Computed values

Compound, System, Method, Remark, Thermodynamic threshold energy at 0 K [eV]
gas-phase dissociative ionization e⁻ + AlMe(Me-amd) → AlMe⁺ + Me-amd + 2 e⁻, "Me-amd: N,N'-dimethylacetamidinato", PBE0-D3(BJ)//ωB97X-D3(BJ), not checked against measurements, 11.07
gas-phase DEA reaction MoO(OH) + e⁻ → Mo(OH) + O⁻, -, PBE0-D3(BJ)//ωB97X-D3(BJ), not checked against measurements, 5.03
electron-attachment-induced dissociation of gaseous RuBr into Br⁻ and a neutral ruthenium atom, -, PBE0-D3(BJ)//ωB97X-D3(BJ), "not checked against measurements; includes a large, rough spin-orbit shift; an atom's spin-orbit lowering may be too small", -0.02
gas-phase DEA reaction BFBr2 + e⁻ → BBr2 + F⁻, -, B2GP-PLYP-D3(BJ)//ωB97X-D3(BJ), not checked against measurements, 3.60
gas-phase dissociative ionization e⁻ + Ru(MeCp) → Ru⁺ + MeCp + 2 e⁻, -, CCSD(T)//ωB97X-D3(BJ), not checked against measurements; a large triples correction; an atom's spin-orbit lowering may be too small, 10.62
gas-phase dissociative ionization e⁻ + SiBr(NMe2) → SiBr + NMe2⁺ + 2 e⁻, -, ωB97M-V//ωB97X-D3(BJ), "not checked against measurements; a ground state's spin is unsure; the ion is taken intact, though it has a lower isomer", 12.85
the gas-phase dissociative ionization e⁻ + P(SiH3)2 → P(SiH3) + SiH3⁺ + 2 e⁻, -, CCSD(T)//ωB97X-D3(BJ), not checked against measurements, 10.94
dissociative electron attachment to gas-phase HfF2(OH) producing HfF2⁻ and OH, -, CCSD(T)//ωB97X-D3(BJ), not checked against measurements, 4.64